Task: estimate the r2SCAN+rVV10 result for a substitutional Bi impurity at the Ta site in nickel tantalate (P4₂/mnm) (1 in 8).
Answer: net spin magnetization integrated over the cell 8 μB and maximum atom-resolved spin moment 1.686 μB

Task: estimate the PBEsol result for a substitutional Ag impurity at the Zn site (site 3 of 4) in BeZn₄S₃Te₂ (R3m) (6.25% Ag) (remark: doubtful: the moment doesn't fit the electron count, so bands are partly filled on this k-mesh).
Answer: net spin magnetization integrated over the cell 0.556 μB and maximum atom-resolved spin moment 0.076 μB

Q: What does PBEsol give for a neutral vacancy on the F sublattice in a sheet of ZrP₂O₆F₂ (33-atom cell)?
A: The net spin magnetization integrated over the cell is 1 μB and the maximum atom-resolved spin moment is 0.146 μB.

Q: What does r2SCAN give for a neutral vacancy on the Sn sublattice in SnSi₅C₆ (P-4m2) (48-atom cell) (remark: doubtful: the moment doesn't fit the electron count, so bands are partly filled on this k-mesh)?
A: The net spin magnetization integrated over the cell is 1 μB and the maximum atom-resolved spin moment is 0.140 μB.